Calculated properties

formula	space group	case	theory	calculated energy gap [eV]
VPt2Se4Te2	P-3m1	+2% biaxial strain in the (0001) plane, other dimensions held	PBE+D3(BJ)	0.00